Calculated properties

α-cristobalite SiO2(101) surface with 4.9 single silanol groups per nm², band of the umbrella of CH3 bonded to N (6 modes per cell) at the reacting site after the step Zn-O-H* + Hf(NMe2)4 → Zn-O-Hf(NMe2)3* + HNMe2 (earlier: ZnMe2 binds at O-H and loses Me as CH4, then H2O replaces the grafted group's Me with OH, releasing CH4), in-plane cell area of 1.6 nm²
functional: r²SCAN+rVV10
remark: such values missed their lab check in r2SCAN+rVV10; the product may have lower forms
harmonic vibrational frequency (intensity-weighted average): 1452 cm-1
harmonic frequency of the deuterated isotopologue (D replacing H): 1105 cm-1

hydroxylated α-Al2O3(1-102), with 4.1 terminal OH and 4.1 bridging OH per nm², band of the bend of OH bonded to three Al (the highest in wavenumber of 4 such; 3 modes per cell) at the reacting site after the step O-H* + HfCl4 → O-HfCl3* + HCl, 1.2 nm² cell
functional: PBEsol
remark: such values missed their lab check in r2SCAN+rVV10; the product may have lower forms
harmonic vibrational frequency (intensity-weighted average): 1277 cm-1

rhombohedral LaAlO3 (R-3c, No. 167), magnesium–nitrogen defect pair (Mg_Al–N_O), charge +4, C1 symmetry, local vibrational mode: the 4th highest of 4 found about its light atoms, mostly of atoms other than the defect's N and Mg
functional: r²SCAN
remark: its lab check passed, but had no case like this; may lie within the host's longitudinal optical band
harmonic wavenumber ν̃: 797 cm-1
harmonic frequency with ²⁶Mg replacing ²⁴Mg at the defect's Mg site: 795 cm-1

(0001)-oriented β-Si3N4 with 6.0 NH2 and 6.0 NH surface species per nm², band of the N-H stretch of weakly hydrogen-bonded NH bonded to two Si (2 modes per cell) at the reacting site before the step Ru(chd)(CO)3 → Ru(chd)(CO)2* + CO (chd = 1,3-cyclohexadiene), in-plane cell area of 1.5 nm²
functional: rev-vdW-DF2
remark: such values missed their lab check in r2SCAN+rVV10
harmonic vibrational frequency (intensity-weighted average): 3260 cm-1